Simulation summary

Task: estimate the HSE06 ΔSCF on r2SCAN+rVV10 geometries result for a surface Hf atom (bonded to 6 O, and to S of the adsorbate; 1.4 Å below the adsorbate-free surface's top heavy atom) beside intact adsorbed thiophene on pristine (-111) facet of m-HfO2 (coverage = 0.76/nm2) (remark: its lab check passed, but had no case like this; less sure for a transition metal in a compound).
Answer: core-level Hf 4f7/2 binding-energy shift (relative to the substrate's own line) 0.11 eV